When BaPt2Pb2 (space group P21/m, no. 11) is calculated with r2SCAN, the calculated band gap is 0.00 eV.